5-layer stack of WS2 in AbA BcB CaC BcB AbA stacking, site order: bottom to top, uppercase = anion / optB86b-vdW (remark: not checked against measurements) / spacing between the facing atomic planes of layers 1 and 2 (from the bottom) 3.068 Å / spacing between the facing atomic planes of layers 2 and 3 (from the bottom) 3.066 Å / spacing between the facing atomic planes of layers 3 and 4 (from the bottom) 3.066 Å / spacing between the facing atomic planes of layers 4 and 5 (from the bottom) 3.068 Å
5L-WSe2 in the AbA/CaC/AcA/CaC/AbA stacking configuration, site order: bottom to top, uppercase = anion / optB86b-vdW (remark: not checked against measurements) / spacing between the facing atomic planes of layers 1 and 2 (from the bottom) 3.199 Å / spacing between the facing atomic planes of layers 2 and 3 (from the bottom) 3.189 Å / spacing between the facing atomic planes of layers 3 and 4 (from the bottom) 3.189 Å / spacing between the facing atomic planes of layers 4 and 5 (from the bottom) 3.199 Å